## quartz (O₂Si) in P3₂21, Oᵢ center, charge 0, atom: O with 1 O at 1.48 Å and 1 Si at 1.66 Å, part of the defect
r²SCAN ΔSCF results
remark: such values missed their lab check
binding-energy shift of the O 1s photoemission peak from its position in the defect-free material: 0.85 eV
initial-state contribution to the O 1s core-level shift relative to the perfect crystal: 1.37 eV
final-state relaxation contribution to the O 1s BE shift from the perfect-lattice value: -0.52 eV

## β-Si₃N₄(0001) (NH₂: 6.0 nm⁻², NH: 6.0 nm⁻²), band of the C-C stretch of CH bonded to two C and Hf (mixed with the bend of CH bonded to two C and Hf; the highest in wavenumber of 3 such; one mode per cell) at the reacting site after the step N-H* + Hf(MeCp)2Me(OMe) → N-Hf(MeCp)2(OMe)* + CH4, 1.5 nm² per periodic cell
r²SCAN+rVV10 results
remark: such values missed their lab check in r2SCAN+rVV10; the product may have lower forms
harmonic normal-mode frequency: 1524 cm⁻¹
harmonic freq. (deuterated, H → D): 1483 cm⁻¹

## amorphous InGaZnO4 of low density (5.53 g/cm³), O atom (bonded to 1 In, 1 Ga and 1 Zn; 2.76 Å from the defect) at interstitial H (charge -1; as H on metal; nearest metals Zn at 1.6 Å, Zn at 1.7 Å, In at 2.3 Å, Ga at 3.3 Å and Zn at 3.5 Å)
r2SCAN meta-GGA results
remark: not checked against measurements; a learned potential made the glass; usually not the lowest form at this charge; without the cell's charged background, about 0.2 eV higher per unit of positive charge; with the core hole its sign may differ
initial-state O 1s core-level shift (CLS) from the mean O binding energy in the defect-free film: 0.00 eV
initial-state ΔBE(O 1s) vs. the same atom without the defect: -0.19 eV

## bare (110) face of molybdenum, MoO2Cl2 adsorbed on a full inhibitor layer of aniline (bound by aniline → C6H6N* + ½ H2; 2.6 per nm²), in-plane cell area 1.54 nm²
r²SCAN+rVV10 results
remark: the adsorbed precursor is ionized, so this holds only at about one per cell
minimum O(molecule)–H(inhibitor) distance: 1.97 Å
height of the precursor Mo atom above the topmost heavy atom of the undisturbed layer: 2.9 Å
net Bader charge on the adsorbed molecule: -0.64 e

## wurtzite AlN in P6₃mc, B_Al–Hᵢ complex, charge +1, Cs symmetry, local vibrational mode: the 3rd highest of 3
r2SCAN meta-GGA results
kinetic energy distribution (KED) fraction for the B atom in the defect: 0.54
fractional contribution to the mode's kinetic energy from the largest contributor of 3 nitrogen atoms 1.53 Å from the defect's boron: 0.11
mode kinetic energy fraction on N at 1.53 Å from the defect B atom (2nd highest value among 3 such neighbors): 0.07
kinetic energy distribution (KED) fraction for the H atom in the defect: 0.05
fraction of the mode's kinetic energy on an N atom 1.53 Å from the defect's B (3rd largest fraction among 3 such atoms): 0.04
angle between the c axis and the displacement of the defect B atom: 51 deg

## diamond cubic Si in Fd-3m, Pt_Si–Cᵢ complex, charge +1, spin 1/2, about Cs symmetry, nucleus: Si with 1 C at 1.81 Å, 3 Si at 2.34 to 2.44 Å and 1 Pt at 2.45 Å, 1.81 Å from the atom with the most spin
HSE06 hybrid DFT results
remark: the isotropic part lacks core polarization
smallest-magnitude principal value of the ²⁹Si hyperfine tensor: 31.3 MHz
²⁹Si hyperfine parameter A2 (principal values ordered by magnitude): 35.3 MHz
²⁹Si HF tensor principal value Aii (largest in magnitude): 36.8 MHz

## hydroxylated m-HfO₂(-111) slab with 2.3 singly coordinated and 2.3 bridge-bonded OH groups per nm² of surface, Si atom (bonded to 3 C and Cl) of intact adsorbed SiMe3Cl, at a coverage of 0.76/nm²
HSE06 ΔSCF on r²SCAN+rVV10 geometries results
remark: not checked against measurements; at best metastable, as a reacted form is lower
Si 2p3/2 binding energy minus that of Si bonded to 3 C and one Cl in Si(CH3)3Cl gas: -0.13 eV

## an O vacancy holding one H in amorphous In-Ga-Zn oxide (In:Ga:Zn = 4:1:1), charge +1, with H bonded to In at 1.80 Å, In at 2.03 Å, and 2.66 Å from the nearest O
r2SCAN meta-GGA results
remark: a learned potential made the glass; this method's wavenumbers just missed their lab check
highest harmonic vibrational frequency of H: 1563 cm⁻¹
q_Bader(H): -0.42 e